Calculated properties

NbRu₂ (I4/mmm) was studied in PBEsol, where its theoretical bandgap energy equals 0.00 eV.

Within HSE06, ordered Sn₀.₀₆₂₅Ge₀.₇₅Si₀.₁₈₇₅ (P3m1) is found to have a theoretical bandgap energy of 0.19 eV.

SrCuGe (P-6m2) was studied in HISS, where its theoretical bandgap energy equals 0.00 eV.

Within revTPSS, AsB₄N₂P (P3m1) (sheared by +0.75% between the [11-20] and [0001] axes) is found to have a theoretical bandgap energy of 0.00 eV.